When Ni6FeMn [P4/mmm, no. 123] (+2.4% biaxial strain in the (110) plane) is calculated with SCAN, the magnetization M is 1.39 μ_B/atom.
We ran LAK on WTiO5 [Amm2, no. 38] (+1.6% uniaxial strain along [010]) and found that its DOS within ~0.2 eV of EF is 0.051 states/eV per atom.
When Cd2ZnSTe2 [Imm2] (+1% biaxial strain in the (001) plane) is calculated with GLLB-SC, the computed direct band gap is 1.551 eV.
We ran vdW-DF-C09 on PbCaSb4O12 [P-31m] (remark: doubtful) and found that its directionally averaged hole effective mass (harmonic mean) is 2.801 m_0.
When Co3PdGe2Si2 [Pm, no. 6] is calculated with rev-vdW-DF2, the DOS within ~0.2 eV of EF is 0.405 states/eV per atom.
When LiPt2Fe [P4/mmm, no. 123] (on the lattice of FePt2Ni) is calculated with GGA-PBEsol, the DOS within ~0.2 eV of EF is 0.760 states/eV per atom, the Fermi-surface average of vF is 3.674 10⁵ m/s, the spin polarization near the Fermi level is -49.06 %, the largest on-site spin moment is 3.092 Bohr magnetons, the isotropically averaged Drude plasma energy is 5.989 eV and the free-carrier plasma energy in the ab plane is 6.021 eV.
When TaNbMo2C2 [P3m1] (P3m1 order with 30% unlike pairs) is calculated with PET-OMat-S (machine-learned potential), the compression modulus is 241 GPa.
We ran GGA-PBE on VTa3Si4 [Pmm2] (on the lattice of HfTa3Si4) and found that its mean NN distance is 2.652 Å and its average distance from the V site to its 10 nearest neighbors is 2.766 Å.
We ran MACE-MPA-0 (machine-learned potential) on CsGeI2Br [P4/mmm] and found that its C44 is 9.68 GPa, its Poisson's ratio νH in the Hill approximation is 0.261, its isotropic aggregate VP is 2.858 km/s, its polycrystalline transverse sound velocity is 1.626 km/s and its Debye temperature ΘD from the average sound velocity is 155.8 K.
When calcium lanthanum sulfide (CaLa2S4) [I-42d, no. 122] (+1% biaxial strain in the (001) plane) is calculated with GGA-PBEsol (remark: without LO-TO splitting), the highest optical phonon frequency at Γ is 281 cm^-1.
When SnBaO2 [P4mm, no. 99] is calculated with DFT-LDA, the arithmetic mean of the Voigt and Reuss shear moduli is 35.16 GPa, the Hill Young's modulus EH is 90.86 GPa, the C11 is 129.6 GPa, the C12 is 94.94 GPa and the C13 is 58.19 GPa.
We ran GGA-PBEsol on HfFe2BaO6 [R3, no. 146] (remark: doubtful) and found that its me* is 6.22 m_0.